{"formula": "MgBeHg2Te4", "sg": "I-42m, No. 121", "xc": "DFT-HSE06", "volume per atom [Å³/atom]": 31}
{"formula": "ordered K2Si0.5Ge0.5P2", "sg": "I222, No. 23", "case": "-1% uniaxial strain along [001]", "xc": "DFT-PBEsol", "volume per atom [Å³/atom]": 27}
{"formula": "ZrTaSeTe3", "sg": "P3m1, No. 156", "xc": "HISS+SOC", "calculated bandgap energy [eV]": 0.0}
{"formula": "ZrTaAl", "sg": "Imma", "xc": "r²SCAN+SOC", "volume per atom [Å³/atom]": 19}
{"formula": "ZrMnCoGe", "sg": "F-43m, No. 216", "xc": "DFT-r2SCAN", "volume per atom [Å³/atom]": 14}
{"formula": "Sr3Sc2O5S", "sg": "P4/mmm, No. 123", "case": "+0.75% biaxial strain in the (001) plane", "xc": "PET-MAD-S 1.6 (machine-learned potential)", "strain energy [meV atom⁻¹]": 1.295, "average in-plane normal stress (+ tensile, − compressive) [GPa]": 1.701}
{"formula": "ordered Cd0.5Zn0.5O", "sg": "P-4m2, No. 115", "case": "on the lattice of MgZnO2", "xc": "DFT-HSE06", "calculated bandgap energy [eV]": 1.6}
{"formula": "SrLaAg2Ge2", "sg": "P-3m1, No. 164", "xc": "DFT-PBEsol", "remark": "doubtful: it relaxed to a cell whose proportions differ from the given one's by over 8%", "wavenumber of the lowest-lying optical phonon at the Brillouin zone centre (negative if imaginary) [cm^-1]": 53.34}
{"formula": "wurtzite cadmium selenide", "xc": "DFT (LDA)", "energy relative to zinc blende [meV atom⁻¹]": 1.76}
{"formula": "BaNi3Zn2", "sg": "P6/mmm, No. 191", "xc": "DFT-PBEsol", "volume per atom [Å³/atom]": 16}
{"formula": "calcium disulfide", "sg": "C2/c, No. 15", "xc": "mBEEF", "remark": "doubtful", "m_e* [m_e]": 0.38}
{"formula": "Cu2SiSe3", "sg": "Imm2, No. 44", "case": "at 1 GPa", "xc": "PET-OMat-S (machine-learned potential)", "remark": "without LO-TO splitting", "highest optical phonon frequency at Γ [cm^-1]": 413}
{"formula": "Ta2TiWC2", "sg": "P3m1, No. 156", "xc": "DFT-r2SCAN", "density of states within about 0.2 eV of the Fermi energy [states/eV per atom]": 0.212, "Drude plasma energy ħω_p averaged over directions [eV]": 1.943, "bare in-plane plasma frequency ω_p,ab [eV]": 2.048, "intraband plasma energy for polarisation parallel to the c axis [eV]": 1.714, "ρ_0λ averaged over transport directions [10⁻¹⁶ Ω m²]": 39.99, "(ρλ)_ab [10⁻¹⁶ Ω m²]": 36.39}
{"formula": "SiGe", "sg": "P-6m2", "case": "+3.6% shear strain between [0001] and [11-20]", "xc": "DFT-r2SCAN", "wavenumber of the lowest-lying optical phonon at the Brillouin zone centre (negative if imaginary) [cm^-1]": 66.72}
{"formula": "Ca3LaFe4C4", "sg": "I4mm, No. 107", "xc": "r²SCAN+SOC", "density of states within about 0.4 eV of the Fermi energy [states/eV per atom]": 0.706}
{"formula": "Mg2RuGa3", "sg": "R-3m, No. 166", "xc": "DFT-PBEsol", "lattice parameter a [Å]": 5.231, "cell length c [Å]": 12.37, "mass density [g/cm^3]": 6.101, "average distance from each atom to its closest neighbor [Å]": 2.680}
{"formula": "ordered Cd0.25Mg0.25Zn0.5Te", "sg": "I-4, No. 82", "xc": "DFT-r2SCAN", "m_e* [m_e]": 0.13}
{"formula": "Y3MoO6", "sg": "R-3, No. 148", "xc": "HISS", "net spin moment [μB per atom]": 0.3}
{"formula": "ordered PbSe0.75Te0.25", "sg": "Cmmm, No. 65", "xc": "revM06", "calculated bandgap energy [eV]": 2.1}
{"formula": "ordered InTe0.25Se0.25S0.5", "sg": "Cm, No. 8", "xc": "DFT (LDA)", "volume per atom [Å³/atom]": 28}
{"formula": "ordered AlP0.5Sb0.5", "sg": "R3m, No. 160", "case": "+2.25% uniaxial strain along [0001], other dimensions held", "xc": "DFT-PBEsol", "strain energy [meV atom⁻¹]": 5.014, "uniaxial stress σ (positive in tension) [GPa]": 2.870}
{"formula": "NaHg2AlS4", "sg": "I-42m, No. 121", "xc": "PET-OMat-S+D3(BJ) (machine-learned potential)", "wavenumber of the lowest-lying optical phonon at the Brillouin zone centre (negative if imaginary) [cm^-1]": 11.25}
{"formula": "ordered CaCd0.5Zn0.5TeSe", "sg": "Pmm2, No. 25", "xc": "mTASK", "m_e* [m_e]": 0.28}
{"formula": "TiWNiAl", "sg": "F-43m", "xc": "DFT-HSE06", "E_f [eV per atom]": 0.0}
{"formula": "ordered Al0.75Ga0.25O", "sg": "P1, No. 1", "case": "-2.4% uniaxial strain along [001]", "xc": "evGW@r²SCAN", "calculated bandgap energy [eV]": 4.9}
{"formula": "PtPdSe4", "sg": "P21/c, No. 14", "xc": "rVV10", "remark": "doubtful: the gap is so narrow that the bands may be crossed or inverted", "calculated E_g (direct) [eV]": 0.630}
{"formula": "TaRuAs", "sg": "F-43m", "xc": "GW (G₀W₀@r²SCAN)", "calculated bandgap energy [eV]": 0.9}
{"formula": "Hf3TaAl2C2", "sg": "P3m1", "xc": "DFT-PBEsol", "wavenumber of the lowest-lying optical phonon at the Brillouin zone centre (negative if imaginary) [cm^-1]": 56.91, "ρ_ph(300 K) in the ab plane [μΩ-cm]": 19.78, "300 K lattice-scattering resistivity along c [μΩ-cm]": 37.40, "λ_e-ph": 0.252, "electronic mean free path at T = 300 K [nm]": 9.458}
{"formula": "Cs4AuHCl2", "sg": "P2/m, No. 10", "xc": "DFT-PBEsol", "volume per atom [Å³/atom]": 40}
{"formula": "Si2GeP4", "sg": "Imma, No. 74", "xc": "r²SCAN+rVV10", "E_f [eV per atom]": 0.1}
{"formula": "L12 Pd3Sn", "sg": "Pm-3m", "case": "+1% biaxial strain in the (110) plane", "xc": "DFT-PBEsol", "wavenumber of the lowest-lying optical phonon at the Brillouin zone centre (negative if imaginary) [cm^-1]": 108.7}
{"formula": "ordered In0.25Ga0.75P0.25Sb0.75", "sg": "P3m1, No. 156", "xc": "GAM", "E_f [eV per atom]": -0.1}